* Ga₂In₄P₅As in P3m1, #156: GFN1-xTB (tight binding) K_0 67 GPa
* CrZrSb in Pnma, #62: MACE-MPA-0 (machine-learned potential) K_0 109 GPa
* HgBr₃ in C2, #5: PET-OMat-S (machine-learned potential) K_0 2 GPa
* ReCr5 in Cmmm: SevenNet-l3i5 (machine-learned potential) K_0 228 GPa
* LuAlC in Cmcm: PET-MAD-S 1.6 (machine-learned potential) K_0 102 GPa
* Ni3GeS4 in Pc: PET-OMat-S (machine-learned potential) K_0 65 GPa
* PtAg₉ in Pmmm, #47: GFN1-xTB (tight binding) K_0 121 GPa
* ZnTi₂N MAX phase: GGA-PBEsol K_0 151 GPa